When RbKNb2O6 [Amm2] (1 + 1 superlattice) is calculated with HSE06, the calculated band gap is 3.77 eV. We ran PBEsol on Ta2V [P4/mmm] and found that its average DOS within approximately ±0.4 eV of the Fermi level is 1.472 states/eV per atom. When CsRbAgCuTe₂ [#156] (1 + 1 superlattice) is calculated with TASK, the harmonic mean of the directional hole effective masses is 0.233 m0. We ran r²SCAN+rVV10 on CoNi₃S₄ [#215] and found that its formation energy is -0.47 eV/atom. When Fe₄Co₂SiGe [#31] (2 + 2 superlattice) is calculated with r2SCAN, the average DOS within approximately ±0.4 eV of the Fermi level is 0.573 states/eV per atom, the near-EF spin polarization is -24.49 % and the maximum spin magnetic moment on a single atom is 2.804 μB. Experimentally, MgO (Fm-3m) has a cohesive energy of 1000 kJ/mol (not a direct heat of vaporisation). We ran AFQMC on B4 magnesium oxide and found that its cohesive energy per atom is 5.088 eV/atom. When Co2PtAl3 [P4/mmm] is calculated with r²SCAN-L (remark: doubtful: it includes the strain energy of another functional's geometry), the formation energy is -0.68 eV/atom. When YSiGe [I-4m2] (1 + 1 superlattice) is calculated with r2SCAN, the average DOS within approximately ±0.4 eV of the Fermi level is 0.342 states/eV per atom. We ran PBEsol on CrHfTaC3 [Imm2] and found that its volumetric mass density is 11.60 g/cm³, its mean distance to the closest neighbouring atom is 2.165 Å, its cell parameter a is 3.131 Å, its lattice parameter b is 4.446 Å, its lattice parameter c is 9.204 Å and its mean Hf–neighbor distance (6 nearest neighbors) is 2.236 Å. When Ti₂Si [#129] is calculated with HSE06, the formation energy is -0.66 eV/atom. In the lab, CuGaS2 (I-42d) shows a band gap of 2.38 eV (chalcopyrite, 298 K). We ran r²SCANh on chalcopyrite copper gallium sulfide [#122] and found that its calculated band gap is 1.97 eV. When a nanosheet of In₂SeS (two layers, parallel, S over In) is calculated with r²SCAN+rVV10 (remark: doubtful), the EA is 4.38 eV. We ran HSE06 on Sr₂LiCuP₂ [#25] (1 + 1 superlattice) and found that its effective mass of electrons is 0.63 m0. When B₄SbAsP₂ [#6] (1 + 1 superlattice) is calculated with GFN1-xTB (tight binding), the average volume per atom is 13.3 Å³/atom. We ran r2SCAN on MgNbFeCo [#129] (1 + 1 superlattice) and found that its bulk modulus B is 179 GPa. When ZnSiO3 [R3c] is calculated with HSE06, the calculated band gap is 5.78 eV. When TaNbB₃ [#12] (2 + 2 superlattice) is calculated with r2SCAN, the average DOS within approximately ±0.4 eV of the Fermi level is 0.261 states/eV per atom. We ran HSE12s on Pd4Ag2ZnHg [P4/mmm] (1 + 1 superlattice) (remark: doubtful: it relaxed to a cell whose proportions differ from the given one's by over 8%) and found that its average volume per atom is 16.2 Å³/atom. When a nanosheet of CrSCl (chromium sulfide chloride) is calculated with r²SCAN+rVV10+SOC (remark: doubtful), the E_vac − E_VBM is 6.98 eV. When Sc2Hf4AsP [C2/m] (2 + 2 superlattice) is calculated with SevenNet-l3i5 (machine-learned potential), the GH is 37.62 GPa, the VRH Young's modulus is 101.6 GPa, the VRH Poisson's ratio is 0.350, the polycrystalline P-wave velocity is 4.182 km/s, the polycrystalline transverse sound velocity is 2.007 km/s and the θD^el is 246.6 K. When TaW₂ [#227] is calculated with MS-PBEl, the formation energy is 0.08 eV/atom. When HfSc₂Cu [#123] is calculated with r2SCAN, the average DOS within approximately ±0.4 eV of the Fermi level is 1.075 states/eV per atom. When Y₆Ga₂CN [#123] (2 + 2 superlattice) is calculated with PBEsol, the average volume per atom is 21.4 Å³/atom. When CoNi₃Ge₂ [#99] is calculated with RPA@r²SCAN, the formation energy is -0.15 eV/atom.